DFT results

Crystal	Symmetry	System	Theory	Volume per atom [Å3/atom]
In0.75Ga6.25Te10	No. 155	configurationally random alloy	r²SCAN+rVV10	32.0
rhombohedral BiSbAs2	No. 160	-	r²SCAN+rVV10	28.1